First-principles data

Task: estimate the r²SCAN result for LaAuO3 [Pbcm].
Answer: band gap pressure coefficient 15.2 meV/GPa, calculated band gap volume deformation potential -1.70 eV, calculated change in the smallest direct energy gap per unit volumetric strain -1.69 eV and bulk modulus −V(∂P/∂V) 111 GPa

Q: What does r²SCAN give for Y3Ga5SnO14 [P321]?
A: The band gap pressure coefficient is 34.2 meV/GPa, the calculated band gap volume deformation potential is -5.02 eV, the calculated change in the smallest direct energy gap per unit volumetric strain is -4.80 eV and the bulk modulus −V(∂P/∂V) is 147 GPa.

Q: What does r2SCAN+U give for Fe2AlO4 [P4122]?
A: The band gap pressure coefficient is -14.4 meV/GPa, the calculated band gap volume deformation potential is 2.73 eV, the calculated change in the smallest direct energy gap per unit volumetric strain is 2.05 eV, the volume dependence of the magnetic moment, ∂ln m/∂ln V is 0.14 and the bulk modulus −V(∂P/∂V) is 190 GPa.

Q: What does r2SCAN+rVV10 give for Sr2ZnSbP [Cmc21]?
A: The band gap pressure coefficient is -28.3 meV/GPa, the calculated band gap volume deformation potential is 1.17 eV, the calculated change in the smallest direct energy gap per unit volumetric strain is 1.02 eV and the bulk modulus −V(∂P/∂V) is 41.5 GPa.

Q: What does r2SCAN+U give for Sr9Ni7O21 [R-3c]?
A: The band gap pressure coefficient is -7.3 meV/GPa, the calculated band gap volume deformation potential is 0.84 eV, the calculated change in the smallest direct energy gap per unit volumetric strain is 0.62 eV, the volume dependence of the magnetic moment, ∂ln m/∂ln V is 0.15 and the bulk modulus −V(∂P/∂V) is 115 GPa.

Q: What does r²SCAN give for CuTa2O6 [C2/m]?
A: The band gap pressure coefficient is -1.2 meV/GPa, the calculated band gap volume deformation potential is 0.15 eV, the calculated change in the smallest direct energy gap per unit volumetric strain is 0.05 eV, the volume dependence of the magnetic moment, ∂ln m/∂ln V is 0.08 and the bulk modulus −V(∂P/∂V) is 125 GPa.

Q: What does r²SCAN give for CaSi(PO4)2 [C2/m]?
A: The band gap pressure coefficient is 69.0 meV/GPa, the calculated band gap volume deformation potential is -6.08 eV, the calculated change in the smallest direct energy gap per unit volumetric strain is -6.46 eV and the bulk modulus −V(∂P/∂V) is 88.2 GPa.

Task: estimate the r²SCAN result for SrHf(AsO4)2 [C2/m].
Answer: band gap pressure coefficient 29.7 meV/GPa, calculated band gap volume deformation potential -1.41 eV, calculated change in the smallest direct energy gap per unit volumetric strain -1.41 eV and bulk modulus −V(∂P/∂V) 47.7 GPa